Simulation summary

Calculations on triclinic CoAu2Sn4 (space group P-1, no. 2) with r²SCAN yield a D(E) averaged from about 0.4 eV below to about 0.4 eV above EF of 0.475 states/eV per atom.
Calculations on a neutral platinum vacancy (VPt) (site 3 of 4) in rhombohedral Pt4CuAl7 (space group R3m, no. 160) (simulation box of 48 atoms) with GGA-PBEsol yield a D(E) averaged from about 0.4 eV below to about 0.4 eV above EF of 0.384 states/eV per atom.
Calculations on a (100)-oriented film of CaZn2AlSi (~12 Å thick ({100} of the parent tetragonal lattice), outermost Ca replaced by Li) with HSE yield a D(E) averaged from about 0.2 eV below to about 0.2 eV above EF of 0.197 states/eV per atom.
With sX-LDA, we obtain for trigonal GaAlPAs (space group P3m1, no. 156) a calculated maximum bandgap in the neighbourhood of the Fermi energy of 1.665 eV and a calculated gap between the highest occupied and lowest unoccupied levels of 1.665 eV.
Calculations on a neutral Y vacancy in LaYRu4 (space group F-43m) (24-atom cell) with rev-vdW-DF2 yield a D(E) averaged from about 0.4 eV below to about 0.4 eV above EF of 1.292 states/eV per atom.
With HSE, we obtain for alpha-TiAu (remark: doubtful: it includes the strain energy of another functional's geometry) a formation energy from the elements of -0.4 eV atom⁻¹.
Calculations on Ge substituting for Ga (site 2 of 2) in InGa2Al3Sb6 (space group Cm) (1 in 6) with PBEsol+D3(BJ) (remark: doubtful: it includes the strain energy of another functional's geometry) yield a ΔE_sub of 0.8 eV.
Calculations on hexagonal ScAl2(11-20) surface (space group P6/mmm, no. 191) (6.7 Å slab) with GGA-PBEsol yield a vacuum work function of 4.3 eV.
Calculations on neutral iridium on the palladium site (IrPd) in trigonal IrRhPd (space group P-3m1, no. 164) (simulation box of 54 atoms) with r²SCAN yield an avg. 1NN radial relaxation around the defect (+ outward, − inward) of -0.018 Å and a greatest distance moved by any host atom of 0.029 Å.
With HISS, we obtain for Lu substituting for Y in YPt2Ni3 (space group P6/mmm) (1 in 6) a D(E) averaged from about 0.4 eV below to about 0.4 eV above EF of 0.355 states/eV per atom.
With LDA, we obtain for a neutral phosphorus vacancy (VP) (9-fold site) in hexagonal MgCr6P4 (space group P-6m2, no. 187) (simulation box of 33 atoms) a D(E) averaged from about 0.4 eV below to about 0.4 eV above EF of 1.047 states/eV per atom, a net magnetic moment of the simulation cell (spin only) of 0.004 μ_B and a largest single-site spin moment (m_max) of 0.001 μ_B.
Calculations on a neutral In-on-P antisite (next to 1 Al and 3 In) in InAl3P3As (space group R3m) (32-atom cell) with HSE (remark: doubtful) yield a net magnetic moment of the simulation cell (spin only) of 0.500 μ_B and a largest single-site spin moment (m_max) of 0.092 μ_B.
With r²SCAN+rVV10, we obtain for a 2D sheet of trigonal RhNi3Se8 (space group P-3m1, no. 164) (1-layer) a vacuum work function of 5.5 eV.
With HSE, we obtain for the (010) surface of TiV4Cr (space group C2/m) (6.2 Å film) a D(E) averaged from about 0.2 eV below to about 0.2 eV above EF of 0.863 states/eV per atom.
Calculations on monoclinic La6PSb5 (space group C2/m, no. 12) with GGA-PBEsol yield a formation energy from the elements of -1.3 eV atom⁻¹.
Calculations on monoclinic KNaZnO2(010) surface (space group C2/c, no. 15) (9.6 Å slab) with HSE yield an electron affinity χ of 0.9 eV.
Calculations on Ti2W2CrMoCo10 (space group Imm2) with r²SCAN yield a D(E) averaged from about 0.4 eV below to about 0.4 eV above EF of 0.934 states/eV per atom, a spin polarization near EF of -6.26 % and a largest single-site spin moment (m_max) of 2.144 μ_B.
With GGA-PBEsol, we obtain for orthorhombic Al5AsTeSe3 (space group Imm2, no. 44) a D(E) averaged from about 0.4 eV below to about 0.4 eV above EF of 0.335 states/eV per atom, a Hill shear modulus of 29.46 GPa, an isotropic Young's modulus in the Voigt–Reuss–Hill (VRH) scheme of 77.44 GPa, a frequency of the highest optical mode at Γ in the computed cell of 275.9 cm⁻¹, a Poisson's ratio νH in the Hill approximation of 0.314 and a longitudinal sound velocity vl (polycrystalline) of 4.800 km/s.
Calculations on tetragonal SrRu2Ge2(100) surface (space group I4/mmm, no. 139) (6.4 Å slab) with r²SCAN yield a specific surface energy of 1.7 J/m^2.
With r²SCAN+D3(BJ), we obtain for a sheet of VNICl3 (space group P-1) (1 layer) (remark: doubtful) a hole effective mass mh* harmonically averaged over directions of 1.666 m₀.
Calculations on iron replacing manganese (FeMn) in tetragonal manganese aluminum boride (Mn2AlB2) (space group P4/mbm, no. 127) (1-in-12 replacement) with GGA-PBEsol yield a ΔE_sub of 0.2 eV.
With LDA, we obtain for zinc replacing aluminum (ZnAl) in beta-aluminum titanate (space group Cmcm, no. 63) (1-in-12 replacement) (remark: doubtful: it includes the strain energy of another functional's geometry) a ΔE_sub of 6.3 eV.
Calculations on stannite copper cadmium germanium sulfide with r²SCAN yield an electron band mass of 0.14 m₀.
Calculations on a neutral Pd vacancy (site 4 of 5) in WMnPd14 (space group P4/mmm) (32-atom cell) with r²SCAN yield an avg. 1NN radial relaxation around the defect (+ outward, − inward) of -0.060 Å and a greatest distance moved by any host atom of 0.091 Å.